[transition-state theory on ωB97M-V//r2SCAN+rVV10] OH-terminated amorphous HfO₂ (6.7 OH nm⁻²), (cyclopentadienyl)tris(dimethylamido)hafnium adsorbed on a full inhibitor layer of 1-hexyne (bound by BuCCH + OH* → C6H9* + H2O; 5.0 per nm²), in-plane cell area 1.19 nm², pressure of the gas 10 Pa (remark: not checked against measurements; one patch of a glass that a learned potential made; with estimated vibrations): log₁₀ of the equilibrium fractional surface coverage of the undissociated molecule at 250 °C, reactions excluded = -6.9
[transition-state theory on rev-vdW-DF2//r2SCAN+rVV10] clean (111) facet of Cu, bis(ethylcyclopentadienyl)ruthenium adsorbed on a full inhibitor layer of 1,2-ethanedithiol (bound by ethanedithiol → C2H5S2* + ½ H2; 6.1 per nm²), in-plane cell area 1.48 nm², pressure of the gas 10 Pa (remark: not checked against measurements; with estimated vibrations): log₁₀ of the equilibrium fractional surface coverage of the undissociated molecule at 250 °C, reactions excluded = -9.0
[transition-state theory on optB88-vdW//r2SCAN+rVV10] bare TiN(100), dicarbonyl(cyclopentadienyl)(ethyl)ruthenium adsorbed on a full inhibitor layer of acetic acid (bound by AcOH → C2H3O2* + ½ H2; 5.6 per nm²), less one molecule per cell,, 1.78 nm² cell, gas at 10 Pa (remark: not checked against measurements; with estimated vibrations): log₁₀ of the equilibrium fractional surface coverage of the undissociated molecule at 250 °C, reactions excluded = -1.8
[transition-state theory on rev-vdW-DF2//r2SCAN+rVV10] clean (110) facet of W, bis(cyclopentadienyl)dimethylhafnium adsorbed on a full inhibitor layer of aniline (bound by aniline → C6H6N* + ½ H2; 2.7 per nm²), less one molecule per cell,, in-plane cell area 1.48 nm², pressure of the gas 10 Pa (remark: not checked against measurements; with estimated vibrations): log₁₀ of the equilibrium fractional surface coverage of the undissociated molecule at 250 °C, reactions excluded = -5.8
[transition-state theory on r2SCAN+rVV10] methylated amorphous SiO2 (a model of SiOCH), with 2.8 Si-CH3 and 1.4 OH per nm², carrying the product of O-H* + CoCp(CO)2 → O-Co(CO)2* + CpH, H2 adsorbed, in-plane cell area 1.45 nm², pressure of the gas 10 Pa (remark: not checked against measurements; a structure isn't fully relaxed; one patch of a glass that a learned potential made; the slab may have a lower form): log₁₀ of the equilibrium fractional surface coverage of the undissociated molecule at 250 °C, reactions excluded = -8.5
[transition-state theory on rev-vdW-DF2//r2SCAN+rVV10] clean (0001) facet of Ru, tris(acetylacetonato)rhodium adsorbed on a full inhibitor layer of (dimethylamino)trimethylsilane (bound by SiMe3(NMe2) → SiC5H14N* + ½ H2; 1.9 per nm²), less one molecule per cell,, in-plane cell area 1.57 nm², pressure of the gas 10 Pa (remark: not checked against measurements; with estimated vibrations): log₁₀ of the equilibrium fractional surface coverage of the undissociated molecule at 250 °C, reactions excluded = -3.2